Relaxed structures from a DFT study of interstitial Li at the threading mixed (a+c) dislocation in AlN (P63mc)

They can include metastable forms and reference structures, such as a clean host or a free molecule. Learned potentials proposed many of the starting structures, and made any amorphous part.

The defect in the dipole's cell (Al336LiN336, net moment 1 μB), relaxed in r2SCAN:
673
Lattice="18.421 -18.8895 1.8583 18.7425 18.8895 -2.6399 0 0 9.9566" pbc="T T T"
N 22.881 11.665 -1.554
N 16.706 11.73 -1.499
Al 27.477 7.254 -1.406
N 19.819 11.705 -1.439
N 15.332 14.465 -1.388
Al 25.926 9.869 -1.272
N 21.541 14.386 -1.284
Al 13.495 9.923 -1.183
N 18.451 14.432 -1.248
Al 24.434 7.213 -1.081
Al 26.077 4.579 -1.037
Al 15.114 7.196 -1.018
Al 16.652 9.912 -0.962
Al 22.867 9.879 -1.007
Al 24.447 12.53 -1.026
N 20.391 17.107 -0.966
Al 18.263 7.212 -0.898
Al 21.369 7.204 -0.918
Al 19.779 9.899 -0.905
Al 15.135 12.63 -0.95
N 17.323 17.163 -0.92
Al 16.844 4.513 -0.809
Al 19.969 4.518 -0.776
Al 23.048 4.518 -0.843
Al 18.283 12.604 -0.81
Al 21.392 12.576 -0.831
Al 24.875 1.84 -0.674
Al 27.913 2.018 -0.736
Al 34.525 1.022 -0.565
Al 18.695 1.819 -0.584
Al 21.788 1.816 -0.605
Al 16.925 15.337 -0.591
Al 20.052 15.292 -0.576
Al 29.583 -0.518 -0.512
Al 31.463 1.191 -0.529
Al 23.598 -0.884 -0.383
Al 26.671 -0.823 -0.386
N 31.842 4.668 -0.304
Al 18.916 18.023 -0.247
N 30.345 -4.353 -0.08
Al 9.445 0.45 -0.071
Al 33.401 3.716 -0.058
N 7.093 4.401 -0.017
Al 28.613 -3.503 0.068
Al 6.556 0.778 0.057
Al 3.504 0.873 0.073
Al 13.176 -3.675 0.232
N 28.971 4.651 0.349
N 8.825 7.065 0.289
Al 5.43 3.535 0.392
N 10.373 9.838 0.421
Al 30.324 -6.224 0.456
N 10.377 4.252 0.47
N 27.429 7.263 0.471
N 8.707 -4.655 0.626
Al 8.622 3.424 0.598
N 11.965 7.089 0.633
N 25.888 9.892 0.612
Al 11.759 -6.357 0.707
Al 7.186 6.189 0.696
N 13.515 9.909 0.734
N 7.16 -7.263 0.787
Al 30.531 3.894 0.772
N 26.066 4.552 0.846
N 24.416 7.213 0.806
Al 29.007 6.42 0.89
N 15.131 7.181 0.895
N 16.663 9.917 0.946
N 22.844 9.894 0.885
N 24.398 12.569 0.861
Al 10.247 -9.002 0.978
Al 10.262 -3.861 0.991
Al 32.16 -3.532 0.991
N 32.689 -1.676 0.971
N 13.685 4.4 0.952
Al 10.361 6.104 1.029
N 18.274 7.207 1.006
N 21.369 7.204 0.979
Al 27.462 9.02 1.04
N 19.773 9.912 0.996
N 15.146 12.631 0.953
N 27.962 1.923 1.144
N 16.865 4.491 1.1
N 19.986 4.505 1.125
N 23.057 4.506 1.051
N 18.268 12.631 1.094
N 21.359 12.604 1.065
Al 8.733 -6.403 1.198
N 5.807 -4.567 1.161
N 24.895 1.814 1.231
Al 11.928 8.943 1.167
N 34.514 1.049 1.323
N 12.507 1.605 1.324
N 15.616 1.76 1.307
N 18.716 1.8 1.319
N 21.809 1.8 1.298
Al 25.983 6.344 1.313
Al 13.489 11.752 1.309
N 19.99 15.33 1.325
N 16.843 15.388 1.31
N 29.571 -0.624 1.352
N 31.465 1.262 1.352
Al 27.624 3.717 1.411
Al 13.56 6.247 1.401
Al 15.073 9.012 1.436
Al 24.402 8.989 1.368
N 7.791 -1.965 1.498
N 20.531 -0.907 1.529
N 23.611 -0.905 1.517
N 26.673 -0.857 1.511
Al 12.167 3.433 1.533
Al 22.931 6.305 1.542
Al 21.326 8.994 1.546
Al 22.897 11.658 1.534
N 4.723 -1.831 1.606
N 11.323 -1.333 1.63
N 14.357 -0.994 1.631
N 17.445 -0.916 1.565
Al 34.269 -0.799 1.642
Al 24.625 3.624 1.646
Al 16.719 6.311 1.584
Al 19.843 6.311 1.627
Al 18.218 9.012 1.568
Al 16.677 11.722 1.577
Al 19.811 11.696 1.639
Al 15.121 14.467 1.618
N 18.871 18.072 1.649
N 22.323 -14.388 1.718
N 19.21 -14.326 1.745
Al 7.37 -3.743 1.724
N 22.333 -3.619 1.728
Al 15.331 3.58 1.708
N 19.24 -3.61 1.751
N 25.449 -3.607 1.784
Al 31.331 -0.667 1.82
N 9.417 0.481 1.791
Al 18.462 3.613 1.769
Al 21.561 3.609 1.751
N 33.38 3.78 1.814
Al 18.396 14.406 1.807
Al 21.52 14.362 1.795
N 16.143 -14.259 1.913
N 20.928 -11.683 1.878
N 24.072 -11.749 1.928
N 22.539 -9.025 1.931
N 20.93 -6.316 1.873
N 24.047 -6.332 1.904
N 16.173 -3.629 1.862
N 6.563 0.819 1.946
Al 23.392 0.913 1.941
Al 26.491 0.973 1.902
Al 29.584 1.237 1.909
Al 18.859 -17.964 1.977
N 17.828 -11.636 1.982
N 25.676 -9.056 2.042
N 19.423 -8.987 1.96
N 17.838 -6.301 1.961
Al 4.378 -3.639 1.978
N 28.604 -3.551 1.957
Al 14.135 0.835 2.005
N 3.517 0.902 1.97
Al 17.209 0.9 1.986
Al 20.297 0.907 1.972
N 16.337 -8.969 2.134
N 27.181 -6.31 2.065
N 13.149 -3.754 2.098
Al 33.026 1.989 2.112
Al 17.304 17.145 2.136
Al 20.37 17.079 2.108
Al 20.734 -15.288 2.228
N 14.774 -6.332 2.185
Al 19.024 -1.798 2.206
Al 22.106 -1.801 2.181
Al 25.194 -1.777 2.193
Al 28.283 -1.691 2.197
Al 11.177 0.521 2.175
Al 17.666 -15.232 2.323
N 14.762 -11.597 2.255
N 30.316 -6.347 2.349
Al 15.953 -1.819 2.28
Al 9.489 -1.491 2.335
Al 6.343 -1.016 2.281
Al 3.245 -0.919 2.342
N 5.451 3.571 2.299
Al 22.467 -12.619 2.428
N 13.26 -8.959 2.45
Al 20.807 -4.505 2.374
Al 23.912 -4.508 2.391
Al 12.905 -1.964 2.392
Al 19.37 -12.568 2.462
Al 20.975 -9.9 2.514
Al 24.089 -9.945 2.55
Al 19.398 -7.194 2.524
Al 22.492 -7.217 2.49
Al 17.738 -4.499 2.452
Al 27.05 -4.46 2.521
N 8.637 3.432 2.49
N 30.447 3.743 2.548
Al 17.894 -9.869 2.624
Al 25.616 -7.226 2.583
N 11.708 -6.331 2.585
N 7.214 6.211 2.605
Al 16.312 -12.522 2.657
N 11.716 -11.582 2.668
Al 27.221 -9.992 2.733
Al 16.34 -7.191 2.694
Al 14.717 -4.542 2.653
N 31.931 -3.819 2.749
Al 8.197 1.59 2.65
Al 5.117 1.744 2.662
Al 2.041 1.812 2.676
Al 28.733 -7.225 2.824
Al 30.209 -4.551 2.821
N 10.135 -3.652 2.763
Al 31.983 4.666 2.823
N 28.956 6.393 2.763
N 8.831 8.901 2.792
Al 14.833 -9.839 2.883
N 10.198 -8.983 2.858
N 27.417 8.998 2.923
Al 13.284 -12.471 3.03
Al 13.29 -7.194 3.01
Al 7.099 4.367 3.048
N 10.416 6.11 2.952
N 8.678 -6.353 3.076
Al 11.697 -4.542 3.098
N 11.965 8.942 3.084
N 25.935 6.312 3.2
N 13.515 11.797 3.231
Al 11.782 -9.838 3.268
N 27.54 3.652 3.273
N 13.588 6.235 3.312
N 15.088 9.019 3.347
N 24.366 8.972 3.257
Al 10.254 -7.235 3.448
N 12.147 3.444 3.425
Al 29.072 4.653 3.442
N 22.893 6.281 3.437
Al 8.8 7.066 3.354
N 21.308 8.987 3.443
N 22.882 11.663 3.424
N 24.565 3.586 3.538
N 16.714 6.3 3.489
N 19.819 6.296 3.527
N 18.214 9.017 3.472
Al 10.36 9.874 3.494
N 19.817 11.706 3.54
N 16.69 11.758 3.487
N 7.269 -3.659 3.59
N 34.33 -0.612 3.554
N 15.31 3.56 3.614
N 21.515 3.579 3.65
Al 10.421 4.285 3.556
Al 27.481 7.255 3.575
N 15.292 14.557 3.584
Al 8.824 -4.618 3.743
N 31.231 -0.842 3.666
N 18.429 3.589 3.672
Al 11.948 7.112 3.695
Al 25.927 9.868 3.705
N 18.466 14.432 3.715
N 21.547 14.383 3.691
N 23.346 0.878 3.844
N 26.454 0.94 3.808
N 29.522 1.19 3.776
Al 13.484 9.943 3.789
N 18.866 -17.936 3.875
Al 7.207 -7.248 3.884
N 4.307 -3.593 3.87
N 14.109 0.801 3.9
N 17.174 0.868 3.885
N 20.255 0.875 3.873
Al 26.079 4.575 3.939
Al 24.435 7.212 3.897
Li 30.96 -2.741 3.996
N 11.157 0.552 4.05
N 33.001 2.055 4.006
Al 13.662 4.448 4.013
Al 15.111 7.203 3.959
Al 16.643 9.927 4.013
Al 22.867 9.878 3.971
Al 24.448 12.529 3.952
Al 15.109 12.676 3.997
N 20.402 17.106 4.011
N 17.333 17.19 4.044
N 20.747 -15.262 4.129
N 18.983 -1.83 4.104
N 22.067 -1.833 4.082
N 25.158 -1.812 4.095
N 28.241 -1.735 4.081
Al 23.049 4.518 4.137
Al 18.26 7.217 4.08
Al 21.369 7.205 4.061
Al 19.778 9.9 4.073
Al 21.393 12.575 4.146
N 17.668 -15.207 4.212
N 15.912 -1.856 4.176
N 9.432 -1.385 4.238
N 6.284 -0.962 4.182
N 3.189 -0.871 4.241
Al 27.938 2.001 4.235
Al 16.843 4.515 4.169
Al 19.968 4.519 4.203
Al 18.285 12.608 4.167
N 22.477 -12.597 4.33
Al 5.819 -4.592 4.258
N 17.695 -4.525 4.345
N 20.774 -4.528 4.273
N 23.886 -4.531 4.297
N 12.885 -2.017 4.27
Al 32.8 -1.034 4.344
Al 24.871 1.842 4.318
N 19.366 -12.551 4.357
N 20.967 -9.893 4.412
N 19.372 -7.203 4.42
N 22.481 -7.226 4.392
N 27.018 -4.488 4.433
Al 34.565 1.118 4.407
Al 12.509 1.675 4.394
Al 15.6 1.794 4.382
Al 18.694 1.821 4.395
Al 21.786 1.818 4.376
Al 20.069 15.292 4.399
Al 17 15.362 4.377
N 16.295 -12.501 4.543
N 17.872 -9.862 4.516
N 24.098 -9.94 4.456
N 25.623 -7.239 4.494
N 14.656 -4.575 4.536
Al 29.578 -0.544 4.534
N 8.146 1.653 4.54
Al 31.213 1.651 4.502
Al 17.386 -17.018 4.6
N 16.298 -7.201 4.581
Al 7.74 -2.041 4.597
Al 17.43 -0.89 4.643
Al 20.512 -0.887 4.607
Al 23.593 -0.883 4.596
Al 26.667 -0.831 4.592
N 5.077 1.791 4.56
N 2.001 1.857 4.573
N 28.778 -7.2 4.742
N 30.111 -4.406 4.707
Al 4.695 -1.865 4.683
Al 11.296 -1.21 4.727
Al 14.346 -0.948 4.707
N 31.937 4.812 4.672
Al 18.939 18.03 4.726
Al 19.248 -14.358 4.825
Al 22.346 -14.415 4.793
N 14.799 -9.835 4.766
Al 19.229 -3.59 4.831
Al 22.312 -3.6 4.804
N 13.253 -12.46 4.901
N 13.234 -7.216 4.893
Al 16.174 -3.599 4.948
Al 25.413 -3.58 4.862
Al 9.445 0.45 4.908
Al 33.4 3.761 4.931
Al 16.21 -14.299 5.002
Al 24.069 -11.757 4.998
Al 20.944 -11.694 4.956
Al 19.436 -8.983 5.042
Al 22.536 -9.021 5.006
Al 17.846 -6.284 5.045
Al 20.925 -6.302 4.951
Al 24.031 -6.316 4.978
N 11.614 -4.619 4.966
Al 6.557 0.778 5.035
Al 3.506 0.873 5.05
N 7.097 4.405 4.963
Al 17.867 -11.647 5.069
N 11.737 -9.853 5.148
Al 25.66 -9.049 5.111
Al 27.155 -6.28 5.132
Al 28.537 -3.513 5.052
Al 16.369 -8.959 5.222
Al 13.177 -3.674 5.21
Al 14.824 -11.599 5.343
N 10.197 -7.262 5.326
Al 14.797 -6.307 5.279
N 28.943 4.751 5.293
N 8.833 7.079 5.27
Al 30.294 -6.134 5.44
Al 5.434 3.537 5.37
N 10.379 4.257 5.45
N 10.398 9.886 5.407
Al 13.308 -8.963 5.544
N 27.42 7.293 5.454
N 8.708 -4.657 5.603
Al 8.624 3.427 5.578
Al 30.54 3.982 5.574
N 11.967 7.101 5.612
N 25.882 9.903 5.59
Al 11.76 -6.357 5.684
Al 7.192 6.197 5.675
N 13.517 9.937 5.707
Al 11.785 -11.599 5.767
N 7.161 -7.265 5.764
N 26.056 4.57 5.819
N 24.411 7.219 5.783
N 24.397 12.572 5.839
N 13.686 4.404 5.93
Al 29.005 6.469 5.873
N 15.129 7.187 5.872
N 16.66 9.924 5.92
N 22.842 9.896 5.863
N 15.156 12.681 5.909
Al 10.247 -9.003 5.953
Al 10.263 -3.864 5.965
N 23.059 4.506 6.03
Al 10.365 6.112 6.008
N 18.273 7.209 5.984
N 21.368 7.203 5.957
Al 27.457 9.041 6.021
N 19.773 9.91 5.973
N 21.361 12.605 6.043
N 5.81 -4.569 6.138
N 32.761 -1.426 6.099
N 28.044 1.983 6.127
N 16.865 4.493 6.077
N 19.987 4.505 6.103
Al 11.936 8.959 6.145
N 18.277 12.632 6.071
Al 8.733 -6.404 6.175
N 24.92 1.819 6.217
Al 32.538 -3.23 6.292
N 29.629 -0.774 6.338
N 34.566 1.097 6.303
N 12.508 1.607 6.302
N 15.617 1.761 6.286
N 18.718 1.801 6.297
N 21.817 1.8 6.277
Al 25.98 6.358 6.288
Al 24.4 8.994 6.346
Al 13.517 11.777 6.284
N 20.012 15.33 6.301
N 16.923 15.383 6.277
N 31.49 1.296 6.363
Al 27.636 3.775 6.357
Al 13.56 6.251 6.379
Al 15.073 9.018 6.413
N 17.377 -16.935 6.499
N 7.793 -1.966 6.475
N 17.447 -0.915 6.543
N 20.534 -0.906 6.508
N 23.619 -0.903 6.495
N 26.696 -0.852 6.486
Al 12.168 3.435 6.511
Al 22.931 6.306 6.52
Al 18.217 9.013 6.545
Al 21.326 8.993 6.524
Al 16.684 11.722 6.549
Al 22.898 11.659 6.512
N 4.728 -1.832 6.583
N 11.325 -1.33 6.609
N 14.359 -0.992 6.609
Al 24.632 3.628 6.625
Al 16.718 6.313 6.562
Al 19.843 6.311 6.605
Al 19.817 11.692 6.618
N 18.874 18.069 6.623
N 22.327 -14.386 6.696
N 19.22 -14.318 6.721
Al 7.372 -3.744 6.701
N 19.244 -3.608 6.73
N 22.339 -3.617 6.708
Al 34.391 -0.7 6.726
Al 15.331 3.581 6.686
Al 18.463 3.614 6.747
Al 21.564 3.609 6.729
Al 15.312 14.427 6.697
N 16.175 -3.626 6.84
N 25.465 -3.601 6.771
N 9.418 0.481 6.77
N 33.375 3.789 6.797
Al 18.443 14.398 6.805
Al 21.533 14.361 6.777
Al 18.864 -17.957 6.948
N 16.158 -14.252 6.891
N 20.933 -11.68 6.856
N 24.076 -11.746 6.906
N 19.427 -8.984 6.939
N 22.543 -9.022 6.91
N 17.842 -6.296 6.939
N 20.934 -6.314 6.851
N 24.054 -6.328 6.883
Al 31.273 -0.474 6.886
N 6.565 0.818 6.924
N 3.523 0.902 6.948
Al 20.303 0.908 6.95
Al 23.409 0.916 6.917
Al 26.562 0.991 6.857
N 17.836 -11.631 6.961
N 25.683 -9.049 7.021
N 27.192 -6.297 7.043
Al 4.383 -3.64 6.955
N 28.645 -3.554 6.978
Al 14.136 0.837 6.983
Al 17.211 0.901 6.964
N 16.347 -8.955 7.111
N 13.151 -3.751 7.076
Al 29.781 1.86 7.066
Al 33.069 2.002 7.081
Al 17.324 17.132 7.143
Al 20.376 17.079 7.09
Al 20.739 -15.285 7.206
N 14.782 -11.556 7.227
N 14.777 -6.326 7.162
Al 19.027 -1.796 7.184
Al 22.113 -1.798 7.159
Al 25.212 -1.765 7.169
Al 28.313 -1.697 7.177
Al 11.178 0.522 7.153
Al 17.681 -15.214 7.305
Al 15.955 -1.816 7.258
Al 9.492 -1.495 7.314
Al 6.346 -1.016 7.258
Al 3.253 -0.918 7.32
N 5.452 3.572 7.277
Al 19.375 -12.563 7.441
Al 22.471 -12.616 7.407
N 13.266 -8.944 7.428
N 30.394 -6.147 7.382
Al 17.741 -4.495 7.43
Al 20.812 -4.503 7.352
Al 23.925 -4.503 7.37
Al 12.906 -1.961 7.37
N 30.374 3.715 7.4
Al 20.979 -9.897 7.492
Al 24.095 -9.941 7.528
Al 19.401 -7.191 7.502
Al 22.498 -7.213 7.467
Al 27.087 -4.459 7.51
N 8.639 3.432 7.469
Al 16.313 -12.509 7.631
N 11.723 -11.547 7.649
Al 17.897 -9.864 7.602
Al 25.628 -7.219 7.561
N 11.708 -6.324 7.563
Al 14.719 -4.538 7.63
Al 8.198 1.59 7.628
Al 5.12 1.744 7.64
N 7.215 6.213 7.583
Al 27.236 -9.967 7.71
Al 16.344 -7.183 7.672
N 10.136 -3.646 7.737
Al 2.05 1.814 7.655
N 10.194 -8.968 7.834
Al 28.781 -7.147 7.785
Al 31.934 4.605 7.777
N 28.955 6.382 7.756
N 8.834 8.905 7.765
Al 14.843 -9.815 7.862
N 10.417 6.11 7.93
N 27.416 9 7.904
Al 13.307 -12.398 8.03
Al 13.292 -7.182 7.988
Al 30.383 -4.322 7.982
Al 7.099 4.367 8.025
N 8.676 -6.346 8.054
Al 11.697 -4.535 8.075
N 32.22 -3.41 8.059
N 11.97 8.94 8.062
Al 11.782 -9.811 8.245
N 27.538 3.669 8.241
N 25.931 6.315 8.176
N 24.365 8.973 8.236
N 13.552 11.764 8.198
N 13.589 6.233 8.29
Al 8.8 7.066 8.329
N 15.097 9.007 8.324
Al 10.254 -7.224 8.426
N 12.147 3.444 8.402
Al 29.078 4.644 8.438
N 22.892 6.282 8.416
N 18.22 9.008 8.448
N 21.308 8.987 8.421
N 24.566 3.588 8.518
Al 10.419 4.284 8.533
N 16.717 6.296 8.467
N 19.821 6.293 8.505
Al 10.361 9.869 8.464
N 7.271 -3.656 8.568
N 34.28 -0.719 8.58
N 15.31 3.559 8.593
N 21.516 3.578 8.628
Al 8.826 -4.612 8.722
N 31.319 -0.552 8.731
N 18.429 3.587 8.651
Al 11.948 7.108 8.673
N 4.313 -3.592 8.847
N 23.35 0.876 8.819
N 26.468 0.94 8.765
N 18.878 -17.927 8.85
Al 7.206 -7.241 8.863
N 14.108 0.801 8.878
N 17.174 0.867 8.863
N 20.257 0.874 8.851
N 29.611 1.377 8.877
Al 32.692 -1.635 9.043
N 11.157 0.552 9.028
N 33.039 2.054 8.964
Al 13.662 4.446 8.991
N 20.749 -15.259 9.108
N 18.984 -1.831 9.083
N 22.072 -1.833 9.06
N 25.17 -1.809 9.072
N 28.259 -1.717 9.071
N 17.673 -15.192 9.199
Al 5.822 -4.59 9.237
N 12.885 -2.018 9.249
N 15.912 -1.857 9.154
N 9.432 -1.385 9.217
N 6.284 -0.96 9.161
N 3.191 -0.87 9.219
N 22.478 -12.595 9.308
N 19.367 -12.546 9.337
N 17.696 -4.527 9.324
N 20.779 -4.528 9.251
N 23.903 -4.529 9.276
N 20.968 -9.891 9.391
N 24.1 -9.937 9.434
N 19.372 -7.203 9.398
N 22.484 -7.223 9.37
N 27.077 -4.483 9.42
Al 12.509 1.675 9.372
Al 15.6 1.793 9.36
N 16.289 -12.498 9.519
N 17.87 -9.862 9.494
N 25.632 -7.233 9.473
N 14.655 -4.576 9.514
N 8.145 1.652 9.519
N 5.075 1.79 9.538
Al 17.421 -16.994 9.602
N 16.296 -7.204 9.561
Al 7.74 -2.039 9.576
Al 17.431 -0.891 9.621
Al 20.514 -0.889 9.585
N 1.996 1.854 9.553
N 14.791 -9.847 9.749
N 28.797 -7.188 9.696
Al 4.697 -1.864 9.663
Al 11.296 -1.21 9.705
Al 14.346 -0.949 9.686
Al 19.253 -14.351 9.808
Al 22.348 -14.414 9.771
Al 19.231 -3.592 9.809
Al 22.32 -3.601 9.781
Al 25.439 -3.58 9.834
N 13.235 -12.491 9.909
Al 20.944 -11.692 9.935
N 13.232 -7.217 9.873
Al 20.926 -6.302 9.929
N 11.611 -4.618 9.944
Al 16.174 -3.6 9.926
Al 16.204 -14.291 9.984
Al 24.069 -11.756 9.976
Al 17.863 -11.646 10.047
Al 19.435 -8.983 10.021
Al 22.536 -9.019 9.984
Al 17.845 -6.287 10.024
Al 24.036 -6.315 9.956
N 11.733 -9.854 10.127
Al 25.662 -9.048 10.088
Al 27.168 -6.282 10.112
Al 16.365 -8.965 10.203
Al 14.814 -11.615 10.331
N 10.195 -7.262 10.306
Al 14.796 -6.308 10.259
Al 13.305 -8.965 10.524
Al 11.778 -11.598 10.751
N 17.353 -16.969 11.493
